Relaxed structures from a DFT study of interstitial As in MgZnSe2 (P-4m2)

They can include metastable forms and reference structures, such as a clean host or a free molecule. Learned potentials proposed many of the starting structures, and made any amorphous part.

A periodic cell (AsMg12Se24Zn12, charge -3), relaxed in r2SCAN+rVV10 with forces of up to 0.16 eV/Å left:
49
Lattice="-4.0806 -8.1612 -5.8158 4.0806 -8.1612 5.8158 -8.1612 4.0806 5.8158" pbc="T T T"
Zn -6.528 -6.119 -2.647
Se -2.027 -8.085 -1.588
Se -2.026 -4.099 -1.639
Se -1.985 -12.237 -1.496
Se -6.183 -8.235 -1.359
Se -6.304 -3.983 -1.408
Mg -4.084 -4.022 -0.148
Mg -4.038 -8.168 0.013
Mg -8.471 -3.793 -0.014
Mg -4.001 -12.284 0.09
Mg -8.133 -8.136 0.249
Se -3.969 -6.017 1.395
Se -8.191 -5.9 1.432
Se -0.037 -10.233 1.452
Se 0.009 -6.114 1.504
Se -3.849 -2.074 1.514
Se 0.088 -1.979 1.502
Se -4.157 -10.21 1.575
Se -0.564 -14.256 1.825
Se -7.639 -1.991 1.757
Zn -10.173 -2.008 2.519
Zn -6.076 -5.768 2.673
Zn -2.066 -10.233 2.853
Zn -10.129 -6.098 2.926
Zn -2.021 -6.138 2.914
Zn 2.033 -6.133 2.939
Zn -1.875 -2.022 2.94
Zn -5.744 -2.029 3.091
Zn -6.156 -10.239 3.302
Se -6.159 -7.718 3.927
Se -6.233 -12.718 4.013
Se -2.089 -8.192 4.264
Se 2.077 -8.19 4.289
Se -1.948 -4.097 4.323
Se -5.953 -4.037 4.41
Se -6.011 -0.058 4.464
Mg -4.314 -8.431 5.686
Mg -8.129 -4.083 5.745
Mg -8.018 -12.013 5.848
Mg -7.983 -8.342 5.815
Mg 0.002 -8.239 5.757
Mg -8.181 0.039 5.777
As -6.203 -10.171 5.857
Mg -3.946 -4.128 5.943
Se -4.221 -6.321 7.171
Se -0.159 -6.254 7.287
Se -4.044 -2.084 7.473
Zn -2.238 -6.499 8.546
Zn -6.149 -6.115 8.66

A periodic cell (AsMg12Se24Zn12, charge -1), relaxed in r2SCAN+rVV10:
49
Lattice="-4.0806 -8.1612 -5.8158 4.0806 -8.1612 5.8158 -8.1612 4.0806 5.8158" pbc="T T T"
Zn -6.486 -6.097 -2.638
Se -1.978 -12.188 -1.628
Se -6.122 -8.174 -1.409
Se -1.946 -8.19 -1.391
Se -6.286 -4.031 -1.376
Se -2.028 -4.003 -1.366
Mg -3.924 -12.334 0.023
Mg -4.149 -4.036 0.026
Mg -4.031 -8.16 0.051
Mg -8.188 -8.118 0.065
Mg 0.009 -4.033 0.133
Mg -8.476 -3.915 0.068
Se -1.132 -14.252 1.173
Se -4.074 -10.252 1.495
Se -0.075 -10.302 1.548
Se -4.012 -6.08 1.505
Se -8.176 -6.015 1.479
Se 0.003 -6.14 1.558
Se -7.875 -1.999 1.636
Se -3.956 -2.02 1.578
Se 0.039 -1.932 1.556
Zn -6.158 -10.234 2.819
Zn -6.094 -6.041 2.786
Zn 1.949 -10.26 2.897
Zn 2.049 -6.136 2.925
Zn -10.164 -6.045 2.902
Zn -2.096 -10.228 2.95
Zn -2.022 -6.146 2.964
Zn -5.909 -2.02 3.025
Zn -1.948 -2.029 2.968
Zn -9.933 -2 3.21
Se -6.111 -8.101 4.048
Se -6.213 -12.332 4.095
Se 2.019 -8.223 4.221
Se -2.085 -8.188 4.33
Se -6.065 -4.105 4.313
Se -1.941 -4.092 4.327
Se -6.148 0.014 4.375
Mg -8.054 -8.202 5.744
Mg -8.138 -12.166 5.781
Mg -4.242 -8.281 5.791
Mg 0.022 -8.173 5.812
Mg -4.013 -4.14 5.806
Mg -8.068 -4.143 5.913
As -6.829 -10.173 6.928
Se -4.252 -6.21 7.259
Se -4.125 -2.07 7.281
Se -0.249 -6.185 7.363
Zn -2.274 -6.233 8.653

A periodic cell (AsMg12Se24Zn12, charge +1), relaxed in r2SCAN+rVV10 with forces of up to 0.11 eV/Å left:
49
Lattice="-4.0806 -8.1612 -5.8158 4.0806 -8.1612 5.8158 -8.1612 4.0806 5.8158" pbc="T T T"
Se -3.727 -6.326 -4.344
As -5.023 -6.397 -2.268
Se -5.943 -8.551 -1.554
Se -1.987 -12.296 -1.529
Se -1.886 -8.252 -1.547
Se -1.989 -4.105 -1.527
Mg -8.071 -8.162 -0.073
Mg -4.115 -4.195 -0.13
Mg 0.013 -12.305 0.036
Mg -3.917 -8.168 -0.016
Mg -8.307 -4.004 0.123
Se -4.009 -2.081 1.362
Se -0.037 -10.265 1.545
Se -4.075 -10.185 1.509
Se 0.059 -6.17 1.473
Se -8.056 -6.14 1.458
Se -4.057 -6.141 1.496
Se 0.161 -2.156 1.45
Se -8.006 -1.961 1.551
Zn -1.961 -2.24 2.609
Zn -2.875 -13.453 2.848
Zn -2.07 -9.929 2.848
Zn -1.992 -6.076 2.814
Zn -6.125 -10.18 2.874
Zn 1.985 -10.229 2.921
Zn -10.056 -6.199 2.882
Zn -6.058 -6.146 2.907
Zn -5.943 -2.065 2.857
Zn -9.902 -2.082 2.998
Se -6.124 -12.238 4.24
Se -6.053 -4.088 4.237
Se -2.069 -4.069 4.174
Se -6 0.005 4.196
Se -6.131 -8.184 4.298
Se 2.041 -8.16 4.255
Se -2.04 -8 4.279
Se -2.221 -11.767 4.444
Mg -0.037 -3.923 5.634
Mg -8.042 -0.094 5.725
Mg -8.163 3.906 5.717
Mg -4.077 -8.137 5.788
Mg 0.017 -8.146 5.765
Mg -8.038 -4.161 5.816
Mg -4.046 -4.079 5.779
Se -0.339 -5.989 7.107
Se -4.207 -6.104 7.307
Se -4.046 -2.028 7.28
Zn -2.227 -6.111 8.694
Zn -6.074 -2.052 8.668

A periodic cell (AsMg12Se24Zn12, charge +3), relaxed in r2SCAN+rVV10 with forces of up to 0.14 eV/Å left:
49
Lattice="-4.0806 -8.1612 -5.8158 4.0806 -8.1612 5.8158 -8.1612 4.0806 5.8158" pbc="T T T"
As -4.105 -8.155 -5.525
Se -4.02 -6.158 -4.092
Zn -6.185 -6.16 -2.752
Se -2.049 -12.261 -1.472
Se -6.122 -4.085 -1.484
Se -2.059 -4.08 -1.48
Se -6.108 -8.186 -1.435
Se -2.023 -8.164 -1.412
Mg -0.023 -12.324 0.03
Mg -4.088 -12.229 0.047
Mg -8.152 -8.121 0.027
Mg -0.02 -3.998 0.005
Mg -4.069 -8.159 0.09
Mg 0.03 -8.169 0.066
Mg -4.094 -4.102 0.056
Mg -8.026 -4.089 0.176
Se -0.092 -10.269 1.499
Se -0.075 -6.055 1.472
Se -4.062 -10.219 1.584
Se -8.147 -6.156 1.599
Se -4.097 -6.122 1.579
Se -8.135 -2.005 1.582
Se -4.075 -2.047 1.561
Se 0.069 -1.997 1.699
Zn 1.871 -10.368 2.85
Zn -6.012 -10.008 2.938
Zn -2.061 -6.12 2.906
Zn 1.862 -5.974 2.856
Zn -6.096 -2.066 2.949
Zn -2.047 -10.2 2.98
Zn -6.097 -6.109 2.952
Zn -2.127 -2.01 2.996
Zn -10.049 -6.092 3.088
Zn -10.044 -2.081 3.074
Se 1.814 -8.174 4.125
Se -2.029 -8.14 4.301
Se -6.144 -4.084 4.315
Se -1.965 -4.078 4.264
Se -6.064 -12.235 4.397
Se -6.13 -8.114 4.385
Se -6.116 -0.045 4.366
Mg -4.04 -4.082 5.648
Mg -4.046 -8.209 5.799
Mg -0.085 -8.172 5.906
Se -4.057 -6.102 7.376
Se 0.047 -6.115 7.381
Se -4.074 -2.072 7.386
Zn -1.915 -6.297 8.754
Mg -4.11 -4.089 8.85

A periodic cell (AsMg12Se24Zn12, charge +5), relaxed in r2SCAN+rVV10 with forces of up to 0.14 eV/Å left:
49
Lattice="-4.0806 -8.1612 -5.8158 4.0806 -8.1612 5.8158 -8.1612 4.0806 5.8158" pbc="T T T"
As -4.071 -8.191 -5.543
Zn -6.276 -6.183 -2.734
Se -6.101 -8.196 -1.453
Se -2.09 -4.202 -1.462
Se -6.153 -4.107 -1.51
Se -2.073 -12.146 -1.41
Se -2.027 -8.167 -1.392
Mg -8.171 -8.072 -0.057
Mg -0.048 -4.132 0.023
Mg -4.155 -12.179 0.061
Mg -0.019 -12.229 0.057
Mg -4.076 -8.171 0.103
Mg 0.037 -8.182 0.096
Mg -4.144 -4.14 0.055
Mg -8.001 -4.106 0.204
Se -4.126 -2.063 1.524
Se -8.159 -1.994 1.531
Se -0.01 -14.415 1.628
Se -4.061 -10.214 1.642
Se -0.002 -10.228 1.627
Se -8.146 -6.181 1.586
Se -4.084 -6.138 1.587
Se 0.025 -6.124 1.601
Se -0.003 -1.954 1.622
Zn -6.058 -9.734 2.791
Zn -6.093 -6.083 2.934
Zn -2.058 -6.115 2.907
Zn 2.005 -5.766 2.856
Zn -6.141 -2.101 2.904
Zn -2.021 -10.195 3.019
Zn -10.006 -2.151 3.044
Zn -2.23 -1.984 2.977
Zn -10.006 -6.037 3.077
Se -1.956 -4.046 4.211
Se -1.941 -8.126 4.294
Se -6.198 -4.079 4.287
Se -6.143 -8.049 4.411
Se -6.167 -0.122 4.369
Se 2.214 -8.181 4.533
Se -6.266 -12.258 4.613
Mg -4.066 -4.055 5.528
Mg -4.004 -8.243 5.713
Mg -0.101 -8.135 5.983
Se -4.076 -6.11 7.307
Se -4.072 -2.027 7.333
Se -0.035 -6.056 7.418
Zn -2.017 -6.526 8.645
Zn -6.149 -6.463 8.665
Mg -4.001 -4.071 8.689

A periodic cell (AsMg12Se24Zn12, charge -2, atomic moments summing to 0.6 μB), relaxed in r2SCAN+rVV10:
49
Lattice="-4.0806 -8.1612 -5.8158 4.0806 -8.1612 5.8158 -8.1612 4.0806 5.8158" pbc="T T T"
Zn -6.521 -6.089 -2.703
Se -1.894 -12.135 -1.769
Se -1.905 -8.128 -1.484
Se -6.063 -8.162 -1.448
Se -6.319 -4.021 -1.395
Se -2.031 -4.014 -1.447
Mg -3.964 -8.19 0.014
Mg -4.145 -4.045 -0.026
Mg -3.632 -12.527 0.092
Mg -8.103 -8.086 0.081
Mg -0.016 -4.002 0.106
Mg -8.557 -3.755 0.056
Se -1.291 -14.037 1.06
Se -4.033 -10.326 1.419
Se -8.111 -5.918 1.39
Se -0.07 -10.27 1.471
Se -3.934 -6.087 1.458
Se 0.014 -6.132 1.516
Se 0.088 -1.848 1.473
Se -3.809 -2.067 1.579
Se -7.596 -2.018 1.735
Zn -6.042 -5.996 2.704
Zn -6.126 -10.288 2.773
Zn -10.098 -5.981 2.802
Zn -2.081 -10.236 2.907
Zn 1.929 -10.225 2.861
Zn -1.979 -6.169 2.989
Zn -1.809 -2.073 2.989
Zn -9.789 -1.961 3.028
Zn -5.691 -2.033 3.128
Se -6.083 -8.08 3.892
Se -6.282 -12.384 4.048
Se 1.991 -8.19 4.202
Se -2.131 -8.227 4.338
Se -5.937 -4.153 4.338
Se -1.764 -4.135 4.371
Se -6.099 -0.005 4.456
Mg -7.982 -8.203 5.666
Mg -8.171 -11.964 5.785
Mg -4.384 -8.456 5.822
Mg -0.008 -8.209 5.821
Mg -3.873 -4.223 5.813
Mg -8.024 -4.114 5.831
As -6.492 -10.124 6.652
Se -4.294 -6.297 7.218
Se -4.088 -2.102 7.213
Se -0.372 -6.284 7.419
Zn -2.384 -6.32 8.686
Zn -6.079 -2.041 8.674

A periodic cell (AsMg12Se24Zn12, atomic moments summing to 0.5 μB), relaxed in r2SCAN+rVV10 with forces of up to 0.10 eV/Å left:
49
Lattice="-4.0806 -8.1612 -5.8158 4.0806 -8.1612 5.8158 -8.1612 4.0806 5.8158" pbc="T T T"
Zn -6.493 -6.137 -2.66
Se -2.105 -12.193 -1.668
Se -6.179 -4.058 -1.455
Se -6.132 -8.183 -1.425
Se -1.968 -8.228 -1.379
Se -2.01 -4.035 -1.4
Mg -4.039 -12.286 0.008
Mg -4.105 -4.054 0.032
Mg -4.062 -8.155 0.058
Mg -8.17 -8.147 0.091
Mg -8.235 -3.989 0.055
Mg 0.022 -4.025 0.118
Se -1.063 -14.264 1.155
Se -0.059 -10.339 1.504
Se -4.093 -10.238 1.514
Se -8.142 -6.052 1.522
Se -4.035 -6.09 1.52
Se -0.022 -6.135 1.526
Se 0.018 -1.911 1.537
Se -7.894 -2.006 1.623
Se -3.979 -2.017 1.558
Zn 1.955 -10.297 2.867
Zn -6.13 -10.206 2.891
Zn -2.078 -10.229 2.9
Zn -2.029 -6.133 2.941
Zn 2.013 -6.142 2.884
Zn -10.176 -6.035 2.873
Zn -6.075 -6.043 2.855
Zn -1.979 -2.026 2.95
Zn -5.918 -2.013 3.025
Zn -9.892 -2.063 3.256
Se 1.919 -8.235 4.173
Se -6.086 -8.095 4.157
Se -6.156 -12.266 4.254
Se -2.063 -8.192 4.281
Se -6.068 -4.081 4.332
Se -2.002 -4.084 4.3
Se -6.121 0.019 4.386
Mg -8.189 -8.148 5.603
Mg 3.963 -8.174 5.668
Mg -4.117 -8.22 5.805
Mg -0.031 -8.162 5.825
Mg -4.028 -4.114 5.835
Mg -8.072 -4.146 5.909
As -6.855 -10.136 6.972
Se -4.187 -6.177 7.318
Se -0.241 -6.144 7.375
Se -4.094 -2.071 7.35
Zn -2.227 -6.173 8.753

A periodic cell (AsMg12Se24Zn12, charge +2, atomic moments summing to 0.5 μB), relaxed in r2SCAN+rVV10:
49
Lattice="-4.0806 -8.1612 -5.8158 4.0806 -8.1612 5.8158 -8.1612 4.0806 5.8158" pbc="T T T"
Se -4.119 -6.098 -4.031
Zn -1.989 -10.195 -2.751
Zn -1.96 -6.084 -2.764
Zn -6.259 -6.132 -2.727
Se -2.051 -12.285 -1.495
Se -2.03 -8.133 -1.468
Se -2.072 -4.03 -1.457
Se -6.178 -8.166 -1.403
Se -6.126 -4.066 -1.448
Mg -0.018 -12.353 0.001
Mg -4.084 -12.246 0.024
Mg -4.071 -8.086 0.018
Mg -0.026 -3.96 0.015
Mg -8.205 -8.156 0.094
Mg -0.019 -8.167 0.068
Mg -8.138 -4.072 0.134
Mg -4.102 -4.101 0.078
As -11.721 -4.046 0.536
Se -3.976 -10.157 1.446
Se -0.083 -10.288 1.476
Se -0.09 -6.043 1.471
Se -8.203 -6.132 1.601
Se -4.128 -6.118 1.601
Se -4.138 -2.064 1.598
Se -8.183 -1.994 1.579
Se -0.053 -2.01 1.755
Zn -5.924 -10.049 2.821
Zn 1.859 -10.291 2.872
Zn -2.072 -6.122 2.921
Zn 1.839 -6.065 2.895
Zn -2.047 -10.22 2.957
Zn -6.158 -6.121 2.967
Zn -6.165 -2.058 2.977
Zn -2.203 -2.007 3.047
Se -5.714 -12.263 3.977
Se 1.887 -8.187 4.196
Se -6.12 -8.177 4.339
Se -2.038 -8.16 4.296
Se -6.169 -4.09 4.339
Se -2.019 -4.092 4.306
Se -6.129 -0.005 4.352
Mg -4.081 -4.094 5.731
Mg -0.041 -8.261 5.849
Mg -4.057 -8.175 5.815
Se 0.112 -6.193 7.258
Se -4.075 -6.092 7.41
Se -4.089 -2.113 7.431
Zn -1.849 -6.307 8.633
Mg -4.002 -4.104 9.106

A periodic cell (AsMg12Se24Zn12, charge +4, atomic moments summing to 0.7 μB), relaxed in r2SCAN+rVV10 with forces of up to 0.15 eV/Å left:
49
Lattice="-4.0806 -8.1612 -5.8158 4.0806 -8.1612 5.8158 -8.1612 4.0806 5.8158" pbc="T T T"
As -4.088 -8.171 -5.56
Zn -6.213 -6.171 -2.755
Se -6.097 -8.188 -1.45
Se -6.129 -4.099 -1.5
Se -2.066 -4.149 -1.464
Se -2.056 -12.192 -1.438
Se -2.03 -8.169 -1.41
Mg -8.16 -8.094 -0.026
Mg -0.022 -4.098 0.022
Mg -4.115 -12.202 0.06
Mg -0.013 -12.247 0.05
Mg -4.073 -8.169 0.1
Mg 0.031 -8.175 0.072
Mg -4.114 -4.124 0.054
Mg -8.012 -4.097 0.177
Se -4.093 -2.063 1.545
Se -4.067 -10.216 1.624
Se -0.037 -10.227 1.585
Se -8.154 -6.165 1.581
Se -4.086 -6.132 1.581
Se -0.009 -6.112 1.564
Se -8.148 -2.005 1.552
Se 0.03 -1.996 1.644
Se 0.029 -14.344 1.667
Zn 1.95 -10.44 2.884
Zn -6.05 -9.925 2.901
Zn -6.1 -6.098 2.93
Zn -2.061 -6.117 2.913
Zn 1.945 -5.906 2.911
Zn -6.115 -2.075 2.92
Zn -2.038 -10.196 3.006
Zn -10.036 -2.117 3.048
Zn -2.167 -1.998 2.985
Zn -10.048 -6.063 3.061
Se -1.958 -4.062 4.244
Se 2.007 -8.18 4.337
Se -1.99 -8.132 4.304
Se -6.175 -4.08 4.289
Se -6.14 -8.083 4.386
Se -6.142 -0.075 4.357
Se -6.151 -12.241 4.451
Mg -4.059 -4.069 5.581
Mg -4.035 -8.228 5.756
Mg -0.12 -8.153 5.97
Se -4.07 -6.113 7.34
Se 0.007 -6.08 7.407
Se -4.081 -2.042 7.354
Zn -1.968 -6.352 8.74
Mg -4.074 -4.08 8.729

A periodic cell (AsMg12Se24Zn12, charge +3), relaxed in r2SCAN+rVV10:
49
Lattice="-4.0806 -8.1612 -5.8158 4.0806 -8.1612 5.8158 -8.1612 4.0806 5.8158" pbc="T T T"
Zn -6.117 -6.229 -2.861
Zn -2.132 -6.071 -2.77
Zn -2.109 -10.357 -2.713
Se -6.103 -8.25 -1.476
Se -2.036 -8.192 -1.493
Se -6.131 -4.168 -1.512
Se -2.047 -4.074 -1.475
Se -2.08 -12.34 -1.398
Mg 0.005 -12.334 0.023
Mg -0.006 -8.137 0.028
Mg -4.113 -4.157 0.03
Mg -0.191 -0.038 0.022
Mg -4.084 -8.263 0.058
Mg -0.04 -4.152 0.08
As -9.569 -4.223 1.073
Se 0.18 -10.241 1.43
Se -8.145 -2.185 1.445
Se -4.088 -6.209 1.54
Se -4.024 -2.126 1.536
Se 0.008 -14.342 1.561
Se -8.199 -6.159 1.577
Se -0.07 -6.171 1.606
Se 0.033 -2.075 1.557
Se -4.037 -10.314 1.664
Zn -6.23 -10.049 2.738
Zn -1.688 -10.41 2.837
Zn -5.956 -2.193 2.948
Zn 2.079 -10.215 2.98
Zn -2.102 -6.222 2.965
Zn -6.004 -6.115 2.982
Zn 1.944 -6.144 2.967
Zn -2.022 -2.125 2.965
Se -2.16 -8.374 4.333
Se -6.074 -8.218 4.339
Se 1.929 -8.184 4.306
Se -2.048 -4.173 4.326
Se -6.209 -0.155 4.292
Se -6.047 -12.311 4.427
Se -6.114 -4.141 4.354
Mg -3.928 -10.635 4.5
Mg -4.128 -0.022 5.721
Mg -0.084 -8.252 5.856
Mg -0.068 -4.188 5.901
Mg -4.055 -4.052 5.856
Mg -4.104 -7.932 5.964
Se 0.024 -6.227 7.392
Se -4.183 -1.996 7.368
Se -3.994 -6.005 7.513
Zn -1.926 -6.312 8.784

A periodic cell (AsMg12Se24Zn12, charge +1), relaxed in r2SCAN+rVV10 with forces of up to 0.13 eV/Å left:
49
Lattice="-4.0806 -8.1612 -5.8158 4.0806 -8.1612 5.8158 -8.1612 4.0806 5.8158" pbc="T T T"
Zn -6.202 -6.014 -2.919
Zn -2.089 -5.809 -2.894
Se -6.136 -8.127 -1.634
Se -2.233 -7.83 -1.463
Se -6.217 -4.022 -1.5
Se -2.084 -3.875 -1.478
Se -1.943 -12.575 -1.411
Mg -4.079 -12.18 -0.029
Mg -4.161 -4.024 -0.013
Mg -4.284 -8.097 0.076
Mg -8.267 -4.111 0.077
Se -7.653 -6.302 1.335
Se 0.043 -6.065 1.444
Se -0.335 -1.849 1.411
Se -4.064 -10.164 1.495
Se -0.047 -10.144 1.473
Se -3.925 -6.048 1.513
Se -4.206 -1.996 1.519
Se -0.042 -14.191 1.586
Se -8.223 -2.036 1.576
As -10.471 -4.962 2.231
Zn -6.087 -10.21 2.878
Zn -2.047 -10.174 2.913
Zn -9.392 -6.899 2.91
Zn -1.925 -6.104 2.897
Zn -6.193 -2.001 2.935
Zn -5.837 -6.124 2.987
Zn -2.255 -2.033 2.952
Se 1.987 -8.167 4.235
Se -6.149 -12.232 4.261
Se -6.06 -8.182 4.288
Se -2.019 -8.13 4.262
Se -6.139 -4.072 4.278
Se -2.018 -4.06 4.26
Se -6.154 0.061 4.285
Mg -8.22 -12.03 5.715
Mg -4.056 -0.132 5.67
Mg -4.025 -8.199 5.814
Mg -0.011 -8.121 5.81
Mg -4.067 -4.124 5.775
Mg -8.202 -4.048 5.756
Mg -8.17 0.089 5.798
Mg -8.048 -8.144 5.872
Se -4.099 -6.141 7.301
Se -0.036 -6.065 7.301
Se -4.032 -2.082 7.285
Zn -6.145 -6.052 8.639
Zn -6.086 -2.189 8.588
Zn -2.067 -6.084 8.674

A periodic cell (AsMg12Se24Zn12, atomic moments summing to 0.5 μB), relaxed in r2SCAN+rVV10 with forces of up to 0.14 eV/Å left:
49
Lattice="-4.0806 -8.1612 -5.8158 4.0806 -8.1612 5.8158 -8.1612 4.0806 5.8158" pbc="T T T"
Mg -4.073 -8.135 -5.729
Zn -6.073 -6.077 -2.976
Se -6.138 -8.119 -1.67
Se -1.98 -8.024 -1.719
Se -2.089 -12.171 -1.511
Se -1.962 -4.036 -1.509
Se -6.022 -4.192 -1.391
Mg -4.048 -8.082 -0.225
Mg -0.035 -12.13 0.035
Mg -8.068 -8.189 0.016
Mg -0.073 -8.185 -0.009
Mg -8.113 -4.054 0.057
Mg -3.959 -4.118 0.078
Se -5.157 -10.143 1.154
As -2.799 -9.954 1.189
Se 0.041 -14.189 1.496
Se -4.124 -6.207 1.508
Se -8.154 -6.135 1.518
Se -0.082 -6.141 1.513
Se -0.007 -2.06 1.525
Se -8.067 -1.971 1.491
Se -4.08 -2.04 1.522
Se 0.288 -10.149 1.605
Zn -10.117 -1.9 2.804
Zn -2.106 -6.207 2.868
Zn -10.206 -6.071 2.877
Zn -6.141 -6.108 2.907
Zn -2.051 -2.072 2.89
Zn -6.085 -2.043 2.944
Zn 1.861 -6.095 2.977
Zn -1.661 -10.325 3.214
Zn -6.478 -10.226 3.172
Se -2.145 -4.154 4.194
Se -6.146 -8.123 4.345
Se -6.146 -4.085 4.305
Se -6.044 0 4.31
Se -6.107 -12.269 4.396
Se -1.98 -8.159 4.358
Se 2.056 -8.099 4.384
Mg -0.125 -4.055 5.732
Mg -4.054 -8.104 5.811
Mg -4.107 -4.044 5.84
Mg -8.086 -0.017 5.821
Mg 0.02 -8.104 5.909
Se 0.032 -5.998 7.344
Se -3.948 -6.079 7.362
Se -4.32 -2.027 7.402
Zn -1.954 -6.114 8.767
Zn -5.891 -6.037 8.823

A periodic cell (AsMg12Se24Zn12, charge -1), relaxed in r2SCAN+rVV10:
49
Lattice="-4.0806 -8.1612 -5.8158 4.0806 -8.1612 5.8158 -8.1612 4.0806 5.8158" pbc="T T T"
Zn -5.767 -6.125 -2.618
Se -2.004 -12.209 -1.804
Se -1.943 -8.208 -1.518
Se -2.011 -4.084 -1.466
Se -5.982 -8.23 -1.405
Se -6.066 -4.042 -1.393
Mg -0.156 -12.415 -0.042
Mg -8.083 -8.178 0.013
Mg -8.206 -4.064 -0.023
Mg 0.027 -4.055 0.04
Mg -3.944 -8.27 0.085
Mg -4.027 -4.071 0.101
As -2.623 -14.313 1.081
Se -0.119 -10.331 1.411
Se -0.015 -6.174 1.436
Se -4.115 -10.359 1.519
Se -4.042 -6.174 1.53
Se -8.071 -6.101 1.471
Se -7.99 -2.049 1.535
Se -3.985 -1.972 1.527
Se 0.023 -1.952 1.453
Se 0.375 -14.272 1.619
Zn 1.874 -10.352 2.787
Zn -10.144 -6.056 2.766
Zn -6.145 -10.272 2.911
Zn -2.083 -10.31 2.857
Zn -6.076 -6.185 2.923
Zn -2.001 -6.164 2.903
Zn -5.983 -2.056 2.918
Zn -1.953 -2.003 2.888
Zn -9.913 -2.042 3.021
Se 1.981 -8.285 4.034
Se -2.033 -8.267 4.181
Se -1.944 -4.066 4.177
Se -6.152 -8.226 4.29
Se -6.003 -4.122 4.279
Se -6.28 -12.226 4.408
Se -6.084 -0.038 4.358
Mg 0.058 -8.151 5.719
Mg 0.155 -4.183 5.721
Mg -4.041 -8.21 5.759
Mg -8.054 -4.17 5.787
Mg -3.922 -4.182 5.786
Mg 3.739 -8.003 5.88
Se -1.013 -6.167 6.955
Se -4.26 -6.21 7.307
Se -4.043 -2.112 7.268
Zn -6.121 -2.095 8.595
Zn -2.347 -6.116 8.936

A periodic cell (AsMg12Se24Zn12, charge +1), relaxed in r2SCAN+rVV10 with forces of up to 0.20 eV/Å left:
49
Lattice="-4.0806 -8.1612 -5.8158 4.0806 -8.1612 5.8158 -8.1612 4.0806 5.8158" pbc="T T T"
Zn -2.105 -6.103 -2.858
Zn -6.155 -5.828 -2.874
Se -1.966 -12.285 -1.517
Se -2.047 -8.178 -1.523
Se -6.306 -7.848 -1.454
Se -2.073 -4.036 -1.515
Se -6.164 -3.892 -1.467
Mg -4.11 -8.139 -0.05
Mg -8.236 -4.043 0.006
Mg -4.092 -3.994 -0.006
Mg -3.949 -12.238 0.07
Mg -0.103 -0.056 0.099
Se -4.032 -6.072 1.448
Se 0.508 -2.241 1.365
Se -4.435 -1.848 1.406
Se -4.115 -10.155 1.481
Se -0.008 -10.244 1.493
Se 0.057 -6.181 1.483
Se -7.992 -6.073 1.521
Se -8.286 -2.013 1.533
Se -0.047 -14.298 1.591
As -2.325 -0.913 2.239
Zn -2.052 -10.151 2.832
Zn -2.003 -6.282 2.775
Zn -6.112 -10.199 2.924
Zn -5.992 -6.132 2.908
Zn -1.253 -2.843 2.927
Zn -9.905 -6.147 2.994
Zn -6.336 -2.054 2.966
Se -2.086 -8.179 4.236
Se -6.135 0.013 4.202
Se -6.212 -12.201 4.335
Se -6.083 -8.154 4.275
Se 2.023 -8.17 4.269
Se -6.084 -4.083 4.269
Se -1.929 -4.439 4.426
Mg -0.052 -7.947 5.715
Mg -8.138 -0.144 5.692
Mg -8.091 -8.225 5.824
Mg -4.074 -8.141 5.821
Mg -8.136 -4.143 5.787
Mg -4.068 -4.043 5.803
Mg -4.274 0.043 5.901
Se -4.107 -6.088 7.317
Se -4.048 -2.024 7.321
Se -0.032 -6.043 7.422
Zn -6.142 -6.103 8.684
Zn -2.114 -6.034 8.733
Zn -6.071 -2.069 8.699

A periodic cell (AsMg12Se24Zn12, atomic moments summing to 0.5 μB), relaxed in r2SCAN+rVV10 with forces of up to 0.11 eV/Å left:
49
Lattice="-4.0806 -8.1612 -5.8158 4.0806 -8.1612 5.8158 -8.1612 4.0806 5.8158" pbc="T T T"
Zn -6.097 -6.051 -2.968
Zn -2.077 -10.121 -2.917
Se -2.015 -12.165 -1.563
Se -6.125 -4.025 -1.593
Se -1.993 -4.04 -1.554
Se -2.048 -8.09 -1.527
Se -6.242 -8.042 -1.524
Mg -4.092 -12.104 -0.129
Mg -4.132 -8.08 -0.076
Mg -8.183 -4.066 -0.104
Mg -4.069 -4.055 -0.092
Mg -0.009 -12.192 0
Mg -0.021 -8.065 0.014
Mg -12.207 -4.106 -0.01
Mg -0.097 -4.008 0.173
Se -8.207 -2.042 1.437
Se -4.082 -2.017 1.438
Se 0.022 -14.257 1.492
Se -4.075 -10.11 1.45
Se 0.023 -10.143 1.513
Se -8.218 -6.066 1.488
Se -4.118 -6.067 1.474
Se -0.09 -6.095 1.649
Se -0.133 -1.941 1.685
Zn -6.139 -2.354 2.635
Zn -2.037 -10.144 2.844
Zn -6.096 -10.012 2.834
Zn -6.159 -6.186 2.825
Zn -2.138 -6.078 2.945
Zn 2.019 -6.077 2.928
Zn -10.193 -2.002 2.889
Zn -2.165 -1.951 2.993
Se -6.131 -11.977 4.217
Se -6.191 -4.239 4.24
Se -6.127 -8.097 4.294
Se -2.083 -8.141 4.271
Se 2.067 -8.135 4.286
Se -2.138 -4.02 4.303
Se -6.227 -1.03 4.642
As -6.34 1.347 4.618
Mg -0.018 -8.13 5.737
Mg -4.087 -8.118 5.803
Mg -4.185 -3.994 5.785
Mg -4.147 0.003 5.848
Se 0.118 -6.012 7.142
Se -4.079 -6.047 7.269
Se -4.084 -2.011 7.385
Zn -1.901 -5.757 8.372
Zn -6.084 -6.071 8.713
